Relaxed structures from a DFT study of an ordered alloy with S on 1 of 8 P sites in InP (F-43m); neutral In8P7S cell of symmetry F-43m, in tension along [111]

They can include metastable forms, forms that only their symmetry keeps from distorting, and reference structures, such as a clean host or a free molecule. Many lattices were held, and may come from another functional.

The crystal with its guest (In8P7S), relaxed in r2SCAN with its tensile strain held at 1% and its other strains free:
{"group": "R3m", "cell": {"a": 8.377, "c": 20.789}, "sites": [["In", "3a", 0, 0, 0.5009], ["In", "3a", 0, 0, 0.9972], ["In", "9b", 0.0077, 0.5039, 0.5015], ["In", "9b", 0.1673, 0.3347, 0.3335], ["P", "3a", 0, 0, 0.6246], ["P", "9b", 0.0011, 0.5006, 0.1244], ["P", "9b", 0.1673, 0.3347, 0.9582], ["S", "3a", 0, 0, 0.1245]]}

The crystal with its guest (In8P7S), relaxed in r2SCAN with its tensile strain held at 2.5% and its other strains free:
{"group": "R3m", "cell": {"a": 8.343, "c": 21.098}, "sites": [["In", "3a", 0, 0, 0.5013], ["In", "3a", 0, 0, 0.9974], ["In", "9b", 0.0074, 0.5037, 0.5021], ["In", "9b", 0.1674, 0.3348, 0.334], ["P", "3a", 0, 0, 0.6241], ["P", "9b", 0.001, 0.5005, 0.124], ["P", "9b", 0.1675, 0.3349, 0.9577], ["S", "3a", 0, 0, 0.1238]]}

The crystal with its guest (In8P7S), relaxed in r2SCAN with its tensile strain held at 5% and its other strains free:
{"group": "R3m", "cell": {"a": 8.292, "c": 21.612}, "sites": [["In", "3a", 0, 0, 0.5019], ["In", "3a", 0, 0, 0.9975], ["In", "9b", 0.007, 0.5035, 0.503], ["In", "9b", 0.1675, 0.335, 0.3346], ["P", "3a", 0, 0, 0.6235], ["P", "9b", 0.001, 0.5005, 0.1234], ["P", "9b", 0.1677, 0.3355, 0.957], ["S", "3a", 0, 0, 0.1232]]}

The crystal with its guest (In8P7S), relaxed in r2SCAN with its tensile strain held at 7.5% and its other strains free:
{"group": "R3m", "cell": {"a": 8.249, "c": 22.127}, "sites": [["In", "3a", 0, 0, 0.5024], ["In", "3a", 0, 0, 0.9972], ["In", "9b", 0.0068, 0.5034, 0.5036], ["In", "9b", 0.1676, 0.3351, 0.335], ["P", "3a", 0, 0, 0.623], ["P", "9b", 0.0011, 0.5005, 0.123], ["P", "9b", 0.168, 0.336, 0.9565], ["S", "3a", 0, 0, 0.123]]}

The crystal with its guest (In8P7S), relaxed in r2SCAN with its tensile strain held at 10% and its other strains free:
{"group": "R3m", "cell": {"a": 8.211, "c": 22.642}, "sites": [["In", "3a", 0, 0, 0.0034], ["In", "3a", 0, 0, 0.4973], ["In", "9b", 0.002, 0.501, 0.9981], ["In", "9b", 0.17, 0.3401, 0.8293], ["P", "3a", 0, 0, 0.3773], ["P", "9b", 0.0033, 0.5016, 0.3772], ["P", "9b", 0.1672, 0.3344, 0.2105], ["S", "3a", 0, 0, 0.8768]]}

The crystal with its guest (In8P7S), relaxed in r2SCAN with its tensile strain held at 12.5% and its other strains free:
{"group": "R3m", "cell": {"a": 8.182, "c": 23.156}, "sites": [["In", "3a", 0, 0, 0.0051], ["In", "3a", 0, 0, 0.497], ["In", "9b", 0.0023, 0.5011, 0.998], ["In", "9b", 0.1701, 0.3402, 0.8292], ["P", "3a", 0, 0, 0.3772], ["P", "9b", 0.0043, 0.5021, 0.3775], ["P", "9b", 0.1673, 0.3347, 0.2103], ["S", "3a", 0, 0, 0.8758]]}

The crystal with its guest (In8P7S), relaxed in r2SCAN with its tensile strain held at 15% and its other strains free:
{"group": "R3m", "cell": {"a": 8.179, "c": 23.671}, "sites": [["In", "3a", 0, 0, 0.5036], ["In", "3a", 0, 0, 0.9771], ["In", "9b", 0.0082, 0.5041, 0.5051], ["In", "9b", 0.1697, 0.3394, 0.3366], ["P", "3a", 0, 0, 0.6229], ["P", "9b", 0.0015, 0.5008, 0.1244], ["P", "9b", 0.1731, 0.3461, 0.9547], ["S", "3a", 0, 0, 0.1338]]}

The crystal with its guest (In8P7S), relaxed in r2SCAN with its tensile strain held at 13.75% and its other strains free:
{"group": "R3m", "cell": {"a": 8.177, "c": 23.413}, "sites": [["In", "3a", 0, 0, 0.503], ["In", "3a", 0, 0, 0.9901], ["In", "9b", 0.0069, 0.5034, 0.5044], ["In", "9b", 0.1684, 0.3368, 0.3357], ["P", "3a", 0, 0, 0.6229], ["P", "9b", 0.0012, 0.5006, 0.1234], ["P", "9b", 0.1702, 0.3403, 0.9554], ["S", "3a", 0, 0, 0.1272]]}

The crystal with its guest (In8P7S), relaxed in r2SCAN with its tensile strain held at 14.68% and its other strains free:
{"group": "R3m", "cell": {"a": 8.174, "c": 23.605}, "sites": [["In", "3a", 0, 0, 0.0147], ["In", "3a", 0, 0, 0.4969], ["In", "9b", 0.0045, 0.5022, 0.9974], ["In", "9b", 0.1704, 0.3408, 0.8286], ["P", "3a", 0, 0, 0.3772], ["P", "9b", 0.0093, 0.5046, 0.3782], ["P", "9b", 0.1673, 0.3345, 0.2095], ["S", "3a", 0, 0, 0.87]]}

The crystal with its guest (In8P7S), relaxed in r2SCAN with its tensile strain held at 14.37% and its other strains free:
{"group": "R3m", "cell": {"a": 8.174, "c": 23.541}, "sites": [["In", "3a", 0, 0, 0.5031], ["In", "3a", 0, 0, 0.9877], ["In", "9b", 0.0071, 0.5036, 0.5044], ["In", "9b", 0.1686, 0.3372, 0.3359], ["P", "3a", 0, 0, 0.6229], ["P", "9b", 0.0013, 0.5006, 0.1236], ["P", "9b", 0.1707, 0.3415, 0.9553], ["S", "3a", 0, 0, 0.1285]]}

The crystal with its guest (In8P7S), relaxed in PBEsol with its tensile strain held at 1% and its other strains free:
{"group": "R3m", "cell": {"a": 8.336, "c": 20.685}, "sites": [["In", "3a", 0, 0, 0.5009], ["In", "3a", 0, 0, 0.9971], ["In", "9b", 0.0078, 0.5039, 0.5015], ["In", "9b", 0.1674, 0.3347, 0.3335], ["P", "3a", 0, 0, 0.6246], ["P", "9b", 0.0013, 0.5007, 0.1243], ["P", "9b", 0.1674, 0.3349, 0.9583], ["S", "3a", 0, 0, 0.1245]]}

The crystal with its guest (In8P7S), relaxed in PBEsol with its tensile strain held at 2.5% and its other strains free:
{"group": "R3m", "cell": {"a": 8.3, "c": 20.993}, "sites": [["In", "3a", 0, 0, 0.5014], ["In", "3a", 0, 0, 0.9973], ["In", "9b", 0.0073, 0.5037, 0.5021], ["In", "9b", 0.1674, 0.3348, 0.3341], ["P", "3a", 0, 0, 0.6241], ["P", "9b", 0.0013, 0.5006, 0.1239], ["P", "9b", 0.1676, 0.3352, 0.9577], ["S", "3a", 0, 0, 0.1237]]}

The crystal with its guest (In8P7S), relaxed in PBEsol with its tensile strain held at 5% and its other strains free:
{"group": "R3m", "cell": {"a": 8.247, "c": 21.505}, "sites": [["In", "3a", 0, 0, 0.0026], ["In", "3a", 0, 0, 0.4978], ["In", "9b", 0.0014, 0.5007, 0.9986], ["In", "9b", 0.1701, 0.3402, 0.8304], ["P", "3a", 0, 0, 0.3765], ["P", "9b", 0.0024, 0.5012, 0.3764], ["P", "9b", 0.1674, 0.3347, 0.21], ["S", "3a", 0, 0, 0.8773]]}

The crystal with its guest (In8P7S), relaxed in PBEsol with its tensile strain held at 7.5% and its other strains free:
{"group": "R3m", "cell": {"a": 8.202, "c": 22.017}, "sites": [["In", "3a", 0, 0, 0.5028], ["In", "3a", 0, 0, 0.9971], ["In", "9b", 0.0065, 0.5032, 0.5036], ["In", "9b", 0.1675, 0.3351, 0.3353], ["P", "3a", 0, 0, 0.623], ["P", "9b", 0.0014, 0.5007, 0.123], ["P", "9b", 0.1682, 0.3364, 0.9564], ["S", "3a", 0, 0, 0.1224]]}

The crystal with its guest (In8P7S), relaxed in PBEsol with its tensile strain held at 10% and its other strains free:
{"group": "R3m", "cell": {"a": 8.162, "c": 22.529}, "sites": [["In", "3a", 0, 0, 0.503], ["In", "3a", 0, 0, 0.9966], ["In", "9b", 0.0064, 0.5032, 0.504], ["In", "9b", 0.1677, 0.3354, 0.3355], ["P", "3a", 0, 0, 0.6227], ["P", "9b", 0.0013, 0.5007, 0.1227], ["P", "9b", 0.1685, 0.337, 0.956], ["S", "3a", 0, 0, 0.1227]]}

The crystal with its guest (In8P7S), relaxed in PBEsol with its tensile strain held at 12.5% and its other strains free:
{"group": "R3m", "cell": {"a": 8.132, "c": 23.041}, "sites": [["In", "3a", 0, 0, 0.5036], ["In", "3a", 0, 0, 0.9952], ["In", "9b", 0.0064, 0.5032, 0.5042], ["In", "9b", 0.1677, 0.3355, 0.3357], ["P", "3a", 0, 0, 0.6228], ["P", "9b", 0.0016, 0.5008, 0.1228], ["P", "9b", 0.1689, 0.3379, 0.9556], ["S", "3a", 0, 0, 0.1233]]}

The crystal with its guest (In8P7S), relaxed in PBEsol with its tensile strain held at 15% and its other strains free:
{"group": "R3m", "cell": {"a": 8.124, "c": 23.553}, "sites": [["In", "3a", 0, 0, 0.5034], ["In", "3a", 0, 0, 0.9843], ["In", "9b", 0.0069, 0.5034, 0.5049], ["In", "9b", 0.1691, 0.3382, 0.3363], ["P", "3a", 0, 0, 0.6228], ["P", "9b", 0.0011, 0.5006, 0.1238], ["P", "9b", 0.1721, 0.3442, 0.9548], ["S", "3a", 0, 0, 0.1298]]}

The crystal with its guest (In8P7S), relaxed in PBEsol with its tensile strain held at 17.5% and its other strains free:
{"group": "R3m", "cell": {"a": 8.114, "c": 24.065}, "sites": [["In", "3a", 0, 0, 0.0304], ["In", "3a", 0, 0, 0.4964], ["In", "9b", 0.0073, 0.5037, 0.9962], ["In", "9b", 0.1711, 0.3422, 0.8272], ["P", "3a", 0, 0, 0.3772], ["P", "9b", 0.017, 0.5085, 0.3794], ["P", "9b", 0.1673, 0.3346, 0.2084], ["S", "3a", 0, 0, 0.8625]]}

The crystal with its guest (In8P7S), relaxed in PBEsol with its tensile strain held at 13.75% and its other strains free:
{"group": "R3m", "cell": {"a": 8.126, "c": 23.297}, "sites": [["In", "3a", 0, 0, 0.5034], ["In", "3a", 0, 0, 0.9915], ["In", "9b", 0.0062, 0.5031, 0.5044], ["In", "9b", 0.1683, 0.3365, 0.3361], ["P", "3a", 0, 0, 0.6227], ["P", "9b", 0.0014, 0.5007, 0.1231], ["P", "9b", 0.1702, 0.3404, 0.9554], ["S", "3a", 0, 0, 0.1255]]}

The crystal with its guest (In8P7S), relaxed in RPBE with its tensile strain held at 1% and its other strains free:
{"group": "R3m", "cell": {"a": 8.552, "c": 21.215}, "sites": [["In", "3a", 0, 0, 0.5009], ["In", "3a", 0, 0, 0.9969], ["In", "9b", 0.0085, 0.5043, 0.5015], ["In", "9b", 0.1675, 0.335, 0.3334], ["P", "3a", 0, 0, 0.6247], ["P", "9b", 0.0015, 0.5007, 0.1243], ["P", "9b", 0.1675, 0.335, 0.9584], ["S", "3a", 0, 0, 0.1246]]}

The crystal with its guest (In8P7S), relaxed in RPBE with its tensile strain held at 2.5% and its other strains free:
{"group": "R3m", "cell": {"a": 8.52, "c": 21.53}, "sites": [["In", "3a", 0, 0, 0.5013], ["In", "3a", 0, 0, 0.9971], ["In", "9b", 0.0083, 0.5041, 0.5021], ["In", "9b", 0.1676, 0.3351, 0.3339], ["P", "3a", 0, 0, 0.6242], ["P", "9b", 0.0014, 0.5007, 0.1239], ["P", "9b", 0.1676, 0.3352, 0.9579], ["S", "3a", 0, 0, 0.1241]]}

The crystal with its guest (In8P7S), relaxed in RPBE with its tensile strain held at 5% and its other strains free:
{"group": "R3m", "cell": {"a": 8.472, "c": 22.055}, "sites": [["In", "3a", 0, 0, 0.0031], ["In", "3a", 0, 0, 0.4982], ["In", "9b", 0.0019, 0.501, 0.999], ["In", "9b", 0.1706, 0.3412, 0.8305], ["P", "3a", 0, 0, 0.3763], ["P", "9b", 0.0024, 0.5012, 0.376], ["P", "9b", 0.1673, 0.3347, 0.2098], ["S", "3a", 0, 0, 0.8765]]}

The crystal with its guest (In8P7S), relaxed in RPBE with its tensile strain held at 7.5% and its other strains free:
{"group": "R3m", "cell": {"a": 8.435, "c": 22.581}, "sites": [["In", "3a", 0, 0, 0.0037], ["In", "3a", 0, 0, 0.4977], ["In", "9b", 0.0021, 0.501, 0.9986], ["In", "9b", 0.1706, 0.3411, 0.8301], ["P", "3a", 0, 0, 0.3766], ["P", "9b", 0.003, 0.5015, 0.3765], ["P", "9b", 0.1674, 0.3348, 0.21], ["S", "3a", 0, 0, 0.8765]]}

The crystal with its guest (In8P7S), relaxed in RPBE with its tensile strain held at 10% and its other strains free:
{"group": "R3m", "cell": {"a": 8.403, "c": 23.106}, "sites": [["In", "3a", 0, 0, 0.0051], ["In", "3a", 0, 0, 0.4975], ["In", "9b", 0.0023, 0.5012, 0.9984], ["In", "9b", 0.1705, 0.341, 0.8299], ["P", "3a", 0, 0, 0.3767], ["P", "9b", 0.0038, 0.5019, 0.3767], ["P", "9b", 0.1674, 0.3349, 0.21], ["S", "3a", 0, 0, 0.8757]]}

The crystal with its guest (In8P7S), relaxed in RPBE with its tensile strain held at 12.5% and its other strains free:
{"group": "R3m", "cell": {"a": 8.387, "c": 23.631}, "sites": [["In", "3a", 0, 0, 0.0154], ["In", "3a", 0, 0, 0.4977], ["In", "9b", 0.0051, 0.5025, 0.9977], ["In", "9b", 0.1704, 0.3409, 0.8292], ["P", "3a", 0, 0, 0.3768], ["P", "9b", 0.0086, 0.5043, 0.3774], ["P", "9b", 0.1673, 0.3346, 0.2093], ["S", "3a", 0, 0, 0.8694]]}

The crystal with its guest (In8P7S), relaxed in RPBE with its tensile strain held at 15% and its other strains free:
{"group": "R3m", "cell": {"a": 8.374, "c": 24.156}, "sites": [["In", "3a", 0, 0, 0.0267], ["In", "3a", 0, 0, 0.4976], ["In", "9b", 0.0073, 0.5037, 0.9972], ["In", "9b", 0.1711, 0.3423, 0.8283], ["P", "3a", 0, 0, 0.3767], ["P", "9b", 0.0125, 0.5063, 0.3781], ["P", "9b", 0.1674, 0.3348, 0.2084], ["S", "3a", 0, 0, 0.8628]]}

The crystal with its guest (In8P7S), relaxed in RPBE with its tensile strain held at 11.25% and its other strains free:
{"group": "R3m", "cell": {"a": 8.391, "c": 23.368}, "sites": [["In", "3a", 0, 0, 0.5024], ["In", "3a", 0, 0, 0.9915], ["In", "9b", 0.0074, 0.5037, 0.5037], ["In", "9b", 0.1683, 0.3367, 0.3352], ["P", "3a", 0, 0, 0.6232], ["P", "9b", 0.0014, 0.5007, 0.1235], ["P", "9b", 0.1695, 0.3389, 0.9563], ["S", "3a", 0, 0, 0.1266]]}
